DFT results

Q: What does r2SCAN give for As on Si's site at the C core of the Lomer edge dislocation in cubic carborundum in F-43m (Burgers vector 1/2⟨110⟩, line along ⟨110⟩, glide plane (001), core structure: 5/7 ring, one defect per 12.3 Å of line) (remark: this method missed its lab check in Si; the crystal between the cell's cores is strongly sheared)?
A: The segregation energy to the dislocation for charge state +1, sign chosen so that positive means attraction is 0.09 eV.

Task: estimate the HSE06 on r²SCAN geometries result for Ti on Si's site at the perfect 60° dislocation in cubic elemental silicon in Fd-3m (Burgers vector 1/2⟨110⟩, line along ⟨110⟩, glide plane (111), core structure: glide set, with a 5/7 ring and its core atoms paired along the line, one defect per 15.4 Å of line) (remark: the same calculation in r2SCAN missed its lab check).
Answer: segregation energy to the dislocation for charge state 0, sign chosen so that positive means attraction 1.51 eV

Task: estimate the HSE06 on r²SCAN geometries result for Fe on Al's site at the As core of the 90° Shockley partial in cubic aluminium arsenide in F-43m (Burgers vector 1/6⟨112⟩, line along ⟨110⟩, glide plane (111), core structure: glide set, with the double-period reconstruction, one defect per 16.1 Å of line) (remark: the same calculation in r2SCAN missed its lab check in Si; includes the potential of a charged line, which depends on the cell).
Answer: segregation energy to the dislocation for charge state -1, sign chosen so that positive means attraction 0.84 eV